{"compound": "Al8NP7", "space_group": "P-4m2", "system": "neutral phosphorus self-interstitial (P_i), 64-atom cell, from the pure elements", "method": "LDA", "remark": "doubtful: it includes the strain energy of another functional's geometry", "formation enthalpy [eV]": 2.50}
{"compound": "La4GeSb", "system": "film, in (001) orientation,, about 9 Å thick (on the ordered crystal's own axes), with P for the outermost Sb", "method": "r2SCAN", "electron work function [eV]": 3.03}
{"compound": "RhPd3Y2Ge4", "space_group": "P-4m2", "system": "neutral palladium-on-germanium antisite (Pd_Ge) (site 2 of 3), 40-atom cell, from the pure elements", "method": "SevenNet-0 (machine-learned potential)", "formation enthalpy [eV]": -0.34}
{"compound": "FeHf4", "space_group": "I4/m", "method": "PET-OMat-S (machine-learned potential)", "elastic constant C11 [GPa]": 156.6, "elastic constant C12 [GPa]": 85.86, "elastic constant C13 [GPa]": 77.02, "elastic constant C33 [GPa]": 186.1, "elastic constant C44 [GPa]": 36.13}
{"compound": "HgTl2SiTe4", "space_group": "I-42m", "system": "(001) facet, 7.0 Å film", "method": "HISS", "remark": "doubtful", "electron work function [eV]": 5.42}
{"compound": "YMn2Si2", "space_group": "I4/mmm", "system": "(100) surface, 7.7 Å film", "method": "PBEsol", "net magnetization [μB/atom]": 0.78}
{"compound": "fluorite-type CoSi2", "space_group": "Fm-3m", "system": "Re substituting for Si, 1 in 16", "method": "PBEsol", "substitutional energy [eV]": 0.97}
{"compound": "Al5W2", "space_group": "P4/mbm", "system": "(100) facet, 18.2 Å film", "method": "HISS", "theoretical energy gap [eV]": 0.00}